Calculated properties

Q: What does r²SCAN on HSE06 geometries give for Se at a substitutional site complexed with N at a substitutional site in Si (charge 0, spin 1/2, about C3v symmetry, nucleus: Si with 4 Si at 2.36 Å, 4.45 Å from the atom with the most spin, mean of 3 alike) (remark: the cell is far too small for this state; sensitive to the k-mesh; the isotropic part lacks core polarization)?
A: The isotropic ²⁹Si hyperfine coupling a is -14.3 MHz and the axial ²⁹Si hyperfine coupling b (A∥ = a + 2b) is 0.07 MHz.

Task: estimate the PBEsol on HSE06 geometries result for an O-for-N substitution complexed with a Ca-for-Al substitution in AlN (charge +1, spin 1/2, about C1 symmetry, nucleus: Al with 4 N at 1.86 to 1.91 Å, 1.91 Å from the atom with the most spin).
Answer: quadrupole coupling eQVzz/h of ²⁷Al 5.40 MHz and net spin on the atom (in its Voronoi cell) -0.001 electrons

Task: estimate the optB88-vdW on rev-vdW-DF2 geometries result for an ordered monolayer of the thiol C4H10S (R-SH → RS* + H*, R = butyl, H* on a surface anion) on bare tetragonal SrTiO3(001), SrO-ended (3.3 molecules per nm², 1 per cell) (remark: not checked against measurements).
Answer: reaction energy per molecule (from the uncoated surface and the gas, negative if favourable) -1.78 eV

Q: What does r²SCAN+rVV10 give for the reaction O-H* + GeF4 → O-GeF3* + HF (first ligand exchange) on α-cristobalite SiO2(101) with 4.9 single silanols per nm² (1.63 nm² cell) (remark: the saddle covers only part of the step)?
A: The calculated gap of the thin slab with its surface states (at the transition state) is 6.37 eV.

Task: estimate the HSE06 on r²SCAN geometries result for a Ga atom (bonded to 4 O; 4.00 Å from the defect) at an O vacancy with one H 2.5 Å away (charge +1; as H on metal; the missing O was bonded to 3 Ga; the metals nearest to the vacant site are Ga at 1.8 Å, Ga at 2.2 Å, Ga at 2.3 Å, Zn at 2.8 Å and Ga at 3.1 Å) in a-InGaZnO (In:Ga:Zn = 1:4:1) (remark: such values missed their lab check; a learned potential made the glass).
Answer: quadrupole coupling C_Q of ⁷¹Ga 16.3 MHz

Q: What does HSE06 give for a Mo-for-Ti substitution in rutile TiO2 (charge +1, spin 1/2, about Cs symmetry, nucleus: Ti with 6 O at 1.93 to 2.01 Å, 3.61 Å from the atom with the most spin, mean of 2 alike) (remark: not checked against measurements; its structure isn't quite that of the measured centre)?
A: The quadrupole coupling eQVzz/h of ⁴⁷Ti is -18.7 MHz and the field-gradient asymmetry η is 0.37.

Task: estimate the r²SCAN+rVV10 result for a free-standing HfO2 slab (parent phase: polar orthorhombic Pca21, orientation: (100), cation layers: 6) (polar axis c, 1×2 cell, bare, doped with 1 Y for Hf and 1 interstitial H per 51 Å² cell, dopants in the second cation layer) (remark: not checked against measurements; includes a move of the H to the surface; the k-mesh can miss a band edge).
Answer: ionisation energy (face near the dopants) 6.10 eV, ionisation energy (far face) 7.67 eV, electron affinity (face near the dopants) 2.60 eV, electron affinity (far face) 4.17 eV and calculated band gap (counting any surface states) 3.50 eV

Q: What does RPBE//rev-vdW-DF2 give for the reaction Si2H6* → 2 SiH3* on Co/Si-terminated CoSi(100) precovered with 2.6 acac per nm² (1.56 nm² cell, acac: acetylacetonate) (remark: not checked against measurements; the surface itself rearranges; the layer rearranges into a higher form than its reference, and a lower one may exist; it may split as it lands)?
A: The reaction energy (each species adsorbed separately) is 0.10 eV.

Task: estimate the ωB97X-D3(BJ) result for the reactant complex of the gas-phase oxidative addition IrCl3 + SiH2Cl2 → IrH(SiHCl2)Cl3 (triplet).
Answer: net spin population on the first reactant's atoms 1.96

Task: estimate the PBEsol result for the band of the bend of CH bonded to two C and Ru (mixed with the bend of OH bonded to two Ir; the 7th highest in wavenumber of 7 such; one mode per cell) at the reacting site after the step RuCp2 → C10H9Ru* + H* (RuCp2 dissociates at a C-H bond of a ring) on Ir(111), with a quarter layer of O in fcc hollows (2×2) (1.0 nm² cell) (remark: not checked against measurements; the product may have lower forms).
Answer: infrared intensity (per cell, field normal to the surface) 1.9 km/mol

Q: What does harmonic transition-state theory on r²SCAN+rVV10//rev-vdW-DF2 give for the reaction SiH(CH3)3* → Si(CH3)3* + H* on Ni(111) (remark: the same calculation in rev-vdW-DF2 missed its lab check on barriers; the path may rise further; it probably has a faster way to split; only an estimate, as no saddle converged)?
A: The log10 of the forward rate constant in s⁻¹ (200 °C) is 9.8, the log10 of the forward rate constant in s⁻¹ (300 °C) is 10.1, the log10 of the forward rate constant in s⁻¹ (400 °C) is 10.4, the log10 of the backward rate constant in s⁻¹ (300 °C, per site at unit coverages) is 1.4 and the log10 of the reaction probability per collision from the gas (300 °C) is -0.9.

Task: estimate the optB88-vdW//rev-vdW-DF2 result for (CH3)2NNH2* on Pt(111) (remark: the same calculation in rev-vdW-DF2 missed its lab check).
Answer: adsorption energy (negative if bound) -1.76 eV and formation energy (against CH4(g), NH3(g) and H2(g)) 1.61 eV